{"compound": "zircon-type hafnium orthosilicate", "system": "v_O-F_O complex, charge -2, spin 1/2, about Cs symmetry, nucleus: Si with 4 O at 1.64 to 1.70 Å, 2.74 Å from the atom with the most spin", "method": "PBEsol on HSE06 geometries", "∫(ρ↑ − ρ↓) dV over the atom's Voronoi cell [electrons]": -0.007}
{"compound": "a-SiO2 with free OH at 1.4 per nm²", "system": "reaction Si* + 2 Zn(CH3)2(g) → [2 Zn in Si's place]* + Si(CH3)4(g) at a top Si atom (originally bonded to 4 O), simulation cell with a 1.45 nm² cross-section parallel to the surface", "method": "rev-vdW-DF2//r2SCAN+rVV10", "remark": "not checked against measurements; another Si also takes a fifth neighbour, which the equation doesn't show; one patch of a glass that a learned potential made; the site is in a strained three-membered ring; the surface is metastable, as it has a lower form", "reaction energy for the conversion step [eV]": 0.13}
{"compound": "CH3C(CH2)NCCH3* → CH3CNC(CH2)CH2* + H* on Al/Cu-terminated θ-CuAl2(101)", "method": "optB88-vdW//rev-vdW-DF2", "remark": "the same calculation in rev-vdW-DF2 missed its lab check", "reaction barrier measured from the adsorbed reactant [eV]": 1.05}
{"compound": "H3O⁺-assisted acid hydrolysis of the Ge-Ge σ bond in GeH2(OH)-GeH3 in water (cluster model of germanium)", "system": "direct mechanism with no adduct intermediate, 3 additional explicit waters, etchant concentration 1 mol/L", "method": "ωB97M-V/SMD//B3LYP-D4", "remark": "this method missed its lab check; probably too high, as the hydronium must stay beside the bond", "ΔG of the reactant complex vs. separated reactants (25 °C) [kJ mol⁻¹]": 19.8, "TS ΔG relative to infinitely separated reactants, Ge-O bond formation, Ge-Ge bond cleavage and H transfer, 25 °C [kJ mol⁻¹]": 180.8, "ΔG of the product complex vs. separated reactants (25 °C) [kJ mol⁻¹]": 20.6}